Computed values

With DFT (PBEsol), we obtain for Fe4Ni (Fmmm) a net spin moment of 1.91 μ_B/atom. In the lab, Fe0.8Ni0.2 (alloy) shows a saturation moment per atom of 2.22 μB.

With DFT (r2SCAN), we obtain for HfNbTi2O8 (P422) a net spin moment of 0.09 μ_B/atom.

With DFT (PBEsol), we obtain for the (110) face of PdFe3 (Fm-3m) (4.1 Å film) a net spin moment of 2.28 μ_B/atom.

Calculations on nickel (Ni) (Fm-3m) with DFT (PBE) yield a net spin moment of 0.64 μ_B/atom. Experiment gives it a saturation moment per atom of 0.606 μB (at absolute zero).

Calculations on trirutile iron tellurate with HSEsol yield a net spin moment of 0.22 μ_B/atom.

With DFT (PBE), we obtain for a thin film exposing the (010) face of PdNiGeSi (about 12 Å thick (on the ordered crystal's own axes), with V for the outermost Ge) a net spin moment of 0.37 μ_B/atom.

Calculations on an atomically thin sheet of vanadium diselenide (VSe2) (P-3m1) (4 layers) with LDA (VWN) (remark: not the ground state) yield a net spin moment of 0.00 μ_B/atom.

Calculations on the (010) face of CoNiCuSn (P2_1/m) (6.4 Å film) with DFT (PBE) yield a net spin moment of 0.41 μ_B/atom.

With LDA (VWN), we obtain for the (0001) surface of Fe3Sn (P63/mmc) (8.5 Å film) a net spin moment of 1.65 μ_B/atom.

Calculations on the (10-10) face of alpha-cobalt (P6_3/mmc) (10.6 Å film) with DFT (PBEsol) yield a net spin moment of 1.65 μ_B/atom.

With RPBE, we obtain for the (100) face of FeAlF5 (Immm) (9.0 Å film) a net spin moment of 0.57 μ_B/atom.

With DFT (PBE), we obtain for the (001) face of NbCrP (Pnma) (3.7 Å film) a net spin moment of 0.22 μ_B/atom.